DFT results

DFT (PBEsol) run on Sn2Cu3Ni3 [Pmm2, #25] finished: a-axis length = 4.271 Å, cell parameter along the b axis = 5.341 Å, unit-cell edge length c = 4.564 Å, ρ = 9.636 g cm⁻³, mean nearest-neighbour (NN) spacing = 2.562 Å
DFT (r2SCAN) run on FeCsBr4 [P4/mmm, #123], using the RbFeBr4 cell parameters finished: largest local spin magnetic moment μ_spin = 3.783 μ_B
PET-OMAD-S (machine-learned potential) run on LaSr4 [R-3m] finished: E_f = 0.11 eV per atom
PET-OMat-S (machine-learned potential) run on Nb2TaN3 [P-6m2, #187], biaxially strained by +1.5% in the (0001) plane finished: strain energy per atom = 10.85 meV per atom, average in-plane normal stress (+ tensile, − compressive) = 10.13 GPa
DFT (PBEsol) run on IrTaBa2O6 [P4/mmm, #123], biaxially strained by +3% in the (001) plane finished: cell volume per atom = 14.0 Å^3/atom
DFT (r2SCAN) run on TaWCrN3 [P-6] finished: total magnetic moment per atom = 0.36 Bohr magnetons per atom
SevenNet-l3i5 (machine-learned potential) run on TaNb3N4 [R-3m], at 4 GPa finished: cell volume per atom = 10.8 Å^3/atom
PET-OMat-S (machine-learned potential) run on ordered TiTa0.5Nb0.5B4 [Pmmm, #47] finished: bulk modulus K = 267 GPa
TPSS run on AgTa [Cmmm, #65] finished: cell volume per atom = 17.4 Å^3/atom
DFT (PBEsol) run on ZrSi5Ge6 [P3m1] finished: E_f = 0.12 eV per atom
DFT (PBE) run on ordered Si0.5Ge0.5 [P-6m2, #187], uniaxial strain ε = -1% along [11-20] finished: computed energy gap = 0.25 eV [measured: Si0.5Ge0.5 (alloy, amorphous): optical gap = 1.43 eV (film, hydrogenated a-Si,Ge:H, about 50 at.% Ge, magnetron sputtered, Tauc plot)]
DFT (PBE) run on ordered PdGe0.5Si0.5 [P4/mmm, #123] finished: E_f = -0.24 eV per atom